Simulation summary

Compound & Symmetry & Theory & Result \\
\hline
PtAg2Ga8 & C2/m, no. 12 & r²SCAN & interband part of Im ε(ω) at a photon energy of 0.5 eV 106; interband part of Im ε(ω) at a photon energy of 0.75 eV 69; interband part of Im ε(ω) at a photon energy of 1 eV 50; interband part of Im ε(ω) at a photon energy of 1.25 eV 42; interband part of Im ε(ω) at a photon energy of 1.5 eV 42; interband part of Im ε(ω) at a photon energy of 2 eV 36 \\
Sc4NbN5 & Immm, no. 71 & r²SCAN & interband part of Im ε(ω) at a photon energy of 3 eV 2.4; interband part of Im ε(ω) at a photon energy of 5 eV 7.4 \\
La3Mg3PtAu2 & P-62m, no. 189 & r²SCAN & interband part of Im ε(ω) at a photon energy of 3 eV 6.1; interband part of Im ε(ω) at a photon energy of 5 eV 6.4 \\
Ca4Rh2CuZn & P-6m2, no. 187 & r2SCAN+rVV10 & interband part of Im ε(ω) at a photon energy of 0.5 eV 82; interband part of Im ε(ω) at a photon energy of 0.75 eV 25; interband part of Im ε(ω) at a photon energy of 1 eV 15; interband part of Im ε(ω) at a photon energy of 1.25 eV 13; interband part of Im ε(ω) at a photon energy of 1.5 eV 11; interband part of Im ε(ω) at a photon energy of 2 eV 12 \\
SrCuZn11 & C2/m & r²SCAN & interband part of Im ε(ω) at a photon energy of 0.5 eV 116; interband part of Im ε(ω) at a photon energy of 0.75 eV 72; interband part of Im ε(ω) at a photon energy of 1 eV 46; interband part of Im ε(ω) at a photon energy of 1.25 eV 33; interband part of Im ε(ω) at a photon energy of 1.5 eV 33; interband part of Im ε(ω) at a photon energy of 2 eV 26 \\
Mg4Rh & I4/m & r²SCAN & interband part of Im ε(ω) at a photon energy of 3 eV 13; interband part of Im ε(ω) at a photon energy of 5 eV 3.2 \\
tetragonal Heusler Rh2FeSb & - & r²SCAN & interband part of Im ε(ω) at a photon energy of 0.5 eV 28; interband part of Im ε(ω) at a photon energy of 0.75 eV 26; interband part of Im ε(ω) at a photon energy of 1 eV 24; interband part of Im ε(ω) at a photon energy of 1.25 eV 19; interband part of Im ε(ω) at a photon energy of 1.5 eV 17; interband part of Im ε(ω) at a photon energy of 2 eV 22 \\
Ca3PtIn5 & P-62m, no. 189 & r²SCAN & interband part of Im ε(ω) at a photon energy of 0.5 eV 43; interband part of Im ε(ω) at a photon energy of 0.75 eV 27; interband part of Im ε(ω) at a photon energy of 1 eV 28; interband part of Im ε(ω) at a photon energy of 1.25 eV 36; interband part of Im ε(ω) at a photon energy of 1.5 eV 32; interband part of Im ε(ω) at a photon energy of 2 eV 29 \\
hexagonal Ni2Si & - & r²SCAN & interband part of Im ε(ω) at a photon energy of 3 eV 8.7; interband part of Im ε(ω) at a photon energy of 5 eV 8.0 \\
TaAl10 & Fd-3m, no. 227 & r²SCAN & interband part of Im ε(ω) at a photon energy of 0.5 eV 86; interband part of Im ε(ω) at a photon energy of 0.75 eV 67; interband part of Im ε(ω) at a photon energy of 1 eV 71; interband part of Im ε(ω) at a photon energy of 1.25 eV 71; interband part of Im ε(ω) at a photon energy of 1.5 eV 49; interband part of Im ε(ω) at a photon energy of 2 eV 32 \\
BaPt3GaSi & Cmcm, no. 63 & r²SCAN & interband part of Im ε(ω) at a photon energy of 0.5 eV 27; interband part of Im ε(ω) at a photon energy of 0.75 eV 20; interband part of Im ε(ω) at a photon energy of 1 eV 18; interband part of Im ε(ω) at a photon energy of 1.25 eV 14; interband part of Im ε(ω) at a photon energy of 1.5 eV 13; interband part of Im ε(ω) at a photon energy of 2 eV 11 \\
Pa2AsN2 & P-3m1, no. 164 & r²SCAN & interband part of Im ε(ω) at a photon energy of 0.5 eV 10; interband part of Im ε(ω) at a photon energy of 0.75 eV 7.7; interband part of Im ε(ω) at a photon energy of 1 eV 10; interband part of Im ε(ω) at a photon energy of 1.25 eV 4.3; interband part of Im ε(ω) at a photon energy of 1.5 eV 3.3; interband part of Im ε(ω) at a photon energy of 2 eV 10 \\
Nb3Si2 & P4/mbm, no. 127 & r²SCAN & interband part of Im ε(ω) at a photon energy of 3 eV 16; interband part of Im ε(ω) at a photon energy of 5 eV 10 \\
Ba2IrPtAl4 & Amm2, no. 38 & r²SCAN & interband part of Im ε(ω) at a photon energy of 3 eV 7.7; interband part of Im ε(ω) at a photon energy of 5 eV 5.6 \\
CaLaRh4Sn2 & P-6m2 & r²SCAN & interband part of Im ε(ω) at a photon energy of 3 eV 11; interband part of Im ε(ω) at a photon energy of 5 eV 6.6 \\
Zr3SiC & Cmcm, no. 63 & r²SCAN & interband part of Im ε(ω) at a photon energy of 0.5 eV 37; interband part of Im ε(ω) at a photon energy of 0.75 eV 20; interband part of Im ε(ω) at a photon energy of 1 eV 19; interband part of Im ε(ω) at a photon energy of 1.25 eV 19; interband part of Im ε(ω) at a photon energy of 1.5 eV 17; interband part of Im ε(ω) at a photon energy of 2 eV 15 \\
SrRh4Ga6 & P-6m2 & r²SCAN & interband part of Im ε(ω) at a photon energy of 0.5 eV 115; interband part of Im ε(ω) at a photon energy of 0.75 eV 69; interband part of Im ε(ω) at a photon energy of 1 eV 57; interband part of Im ε(ω) at a photon energy of 1.25 eV 37; interband part of Im ε(ω) at a photon energy of 1.5 eV 23; interband part of Im ε(ω) at a photon energy of 2 eV 18 \\
Ba2Pd3Ag & R-3m, no. 166 & r²SCAN & interband part of Im ε(ω) at a photon energy of 0.5 eV 18; interband part of Im ε(ω) at a photon energy of 0.75 eV 18; interband part of Im ε(ω) at a photon energy of 1 eV 27; interband part of Im ε(ω) at a photon energy of 1.25 eV 21; interband part of Im ε(ω) at a photon energy of 1.5 eV 16; interband part of Im ε(ω) at a photon energy of 2 eV 15 \\
Ca2Ag3ZnAl4 & P-4m2, no. 115 & r²SCAN & interband part of Im ε(ω) at a photon energy of 3 eV 7.6; interband part of Im ε(ω) at a photon energy of 5 eV 4.4 \\
V2Rh3In & P4/mmm, no. 123 & r²SCAN & interband part of Im ε(ω) at a photon energy of 3 eV 22; interband part of Im ε(ω) at a photon energy of 5 eV 9.1 \\
Ag3Te2 & Ibam, no. 72 & r²SCAN & interband part of Im ε(ω) at a photon energy of 3 eV 13; interband part of Im ε(ω) at a photon energy of 5 eV 6.3 \\
YScIr4 & F-43m, no. 216 & r²SCAN & interband part of Im ε(ω) at a photon energy of 0.5 eV 78; interband part of Im ε(ω) at a photon energy of 0.75 eV 78; interband part of Im ε(ω) at a photon energy of 1 eV 66; interband part of Im ε(ω) at a photon energy of 1.25 eV 49; interband part of Im ε(ω) at a photon energy of 1.5 eV 39; interband part of Im ε(ω) at a photon energy of 2 eV 51 \\
Sr2NiPt3Ga4 & P-4m2, no. 115 & r²SCAN & interband part of Im ε(ω) at a photon energy of 0.5 eV 85; interband part of Im ε(ω) at a photon energy of 0.75 eV 60; interband part of Im ε(ω) at a photon energy of 1 eV 36; interband part of Im ε(ω) at a photon energy of 1.25 eV 26; interband part of Im ε(ω) at a photon energy of 1.5 eV 21; interband part of Im ε(ω) at a photon energy of 2 eV 15 \\
HfTi5Ru6 & Immm, no. 71 & r²SCAN & interband part of Im ε(ω) at a photon energy of 0.5 eV 15; interband part of Im ε(ω) at a photon energy of 0.75 eV 19; interband part of Im ε(ω) at a photon energy of 1 eV 18; interband part of Im ε(ω) at a photon energy of 1.25 eV 17; interband part of Im ε(ω) at a photon energy of 1.5 eV 19; interband part of Im ε(ω) at a photon energy of 2 eV 37 \\
Au3Sn2Bi2 & C2/m, no. 12 & r2SCAN+rVV10 & interband part of Im ε(ω) at a photon energy of 3 eV 10; interband part of Im ε(ω) at a photon energy of 5 eV 5.4 \\
Mn5C2 & C2/c & r²SCAN & interband part of Im ε(ω) at a photon energy of 0.5 eV 50; interband part of Im ε(ω) at a photon energy of 0.75 eV 45; interband part of Im ε(ω) at a photon energy of 1 eV 39; interband part of Im ε(ω) at a photon energy of 1.25 eV 34; interband part of Im ε(ω) at a photon energy of 1.5 eV 29; interband part of Im ε(ω) at a photon energy of 2 eV 22 \\
Pt3ZnB & R-3m, no. 166 & r²SCAN & interband part of Im ε(ω) at a photon energy of 3 eV 14; interband part of Im ε(ω) at a photon energy of 5 eV 6.7 \\
TaMnGaC & P63mc, no. 186 & r²SCAN & interband part of Im ε(ω) at a photon energy of 3 eV 16; interband part of Im ε(ω) at a photon energy of 5 eV 14 \\
Cu5Si & P4/mmm, no. 123 & r²SCAN & interband part of Im ε(ω) at a photon energy of 0.5 eV 117; interband part of Im ε(ω) at a photon energy of 0.75 eV 59; interband part of Im ε(ω) at a photon energy of 1 eV 29; interband part of Im ε(ω) at a photon energy of 1.25 eV 23; interband part of Im ε(ω) at a photon energy of 1.5 eV 17; interband part of Im ε(ω) at a photon energy of 2 eV 18 \\
Y3Pd2CuAl3 & P-62m, no. 189 & r²SCAN & interband part of Im ε(ω) at a photon energy of 0.5 eV 57; interband part of Im ε(ω) at a photon energy of 0.75 eV 39; interband part of Im ε(ω) at a photon energy of 1 eV 35; interband part of Im ε(ω) at a photon energy of 1.25 eV 26; interband part of Im ε(ω) at a photon energy of 1.5 eV 23; interband part of Im ε(ω) at a photon energy of 2 eV 17 \\
Nb4CP2 & P-62m & r²SCAN & interband part of Im ε(ω) at a photon energy of 3 eV 18; interband part of Im ε(ω) at a photon energy of 5 eV 11 \\
MgPd6Cu5 & Cmmm, no. 65 & r²SCAN & interband part of Im ε(ω) at a photon energy of 0.5 eV 20; interband part of Im ε(ω) at a photon energy of 0.75 eV 20; interband part of Im ε(ω) at a photon energy of 1 eV 20; interband part of Im ε(ω) at a photon energy of 1.25 eV 28; interband part of Im ε(ω) at a photon energy of 1.5 eV 30; interband part of Im ε(ω) at a photon energy of 2 eV 19 \\